[r2SCAN+SOC] Nb2IrGa3 in R-3m: theoretical band-gap energy = 0.00 eV
[DFT-r2SCAN] PdB in I41/amd: E_form = 0.03 eV atom⁻¹
[MACE-MPA-0 (machine-learned potential)] CoPt2Pd in P4/mmm: frequency of the lowest Γ-point optical mode (negative values denote imaginary frequencies) = 78.43 1/cm
[DFT-HSE06] Cu3AgZn2Si2S8 in C2: calculated density = 4.058 g cm⁻³, mean NN distance = 2.225 Å, a = 7.466 Å, lattice constant b = 10.88 Å, cell length c = 7.474 Å, interaxial angle β in the conventional cell = 90.01 °
[PET-OMAD-S+D3(BJ) (machine-learned potential)] KZnBi in P4/nmm: frequency of the lowest Γ-point optical mode (negative values denote imaginary frequencies) = 27.11 1/cm
[DFT-r2SCAN] Mo4Nb in I4/m: N(E) within ~0.2 eV of E_F = 0.482 states/eV per atom
[DFT-HSE06] Pt2B in Pnnm, under 16 GPa: N(E) within ~0.2 eV of E_F = 0.161 states/eV per atom
[SCAN+rVV10] Ta2Mn3Al in Cmmm, +2.4% biaxial strain in the (001) plane: N(E) within ~0.2 eV of E_F = 0.476 states/eV per atom, spin polarisation near the Fermi level = -80.55 %, largest atomic spin magnetic moment = 1.121 μ_B
[DFT-PBEsol] Au8Ba2Bi3P in Pm: volume = 24.0 Å^3/atom
[r2SCAN+SOC] Nb2Ru5 in R-3m, with the lattice vectors of Mo2Ru5: N(E) within ~0.2 eV of E_F = 1.169 states/eV per atom
[r2SCAN+D3(BJ)] Hf3Sn3S2Se10 in Cm: E_form = -0.98 eV atom⁻¹
[HSE06+D3(BJ)] C3F6 in P-1, under 4 GPa: frequency of the lowest Γ-point optical mode (negative values denote imaginary frequencies) = 55.07 1/cm